First-principles data

According to HSE06 hybrid DFT, GaCuBaNa2Si3 (space group Pmn2_1) has a calculated minimum direct band gap of 0.71 eV and a calculated band-gap energy (incl. SOC) of 0.60 eV.
At the HSE06 hybrid DFT level, TiLaSbO6 (space group P312) shows a calculated minimum direct band gap of 4.83 eV.